Calculations on rhombohedral AuInS2 (R-3m, No. 166) (+1% uniaxial strain parallel to [0001]) with DFT (r2SCAN) yield a mean strain normal to the load axis of -0.454 %. With TM, we obtain for L1₁-ordered CuPt (under an applied pressure of 9 GPa) an average volume per atom of 12.9 Å³/atom. With DFT-PBEsol, we obtain for tetragonal IrNb2Pd (P4/mmm, No. 123) a stiffness matrix element C13 of 166.6 GPa, a stiffness matrix element C33 of 399.4 GPa, a stiffness matrix element C44 of 132.2 GPa, an isotropically averaged Drude plasma energy of 6.554 eV, an in-plane Drude plasma frequency of 6.956 eV and a Drude plasma energy ħω_p along the c axis of 5.663 eV. Calculations on triclinic InS3 (P1, No. 1) with optB86b-vdW (remark: doubtful: it includes the strain energy of another functional's geometry) yield a formation enthalpy of -0.38 eV/atom.